Calculated properties

PBE0-D3(BJ) gives gaseous ReF (remark: a ground state's spin is unsure) an energy of the septet relative to the quintet of 1.3 kJ/mol.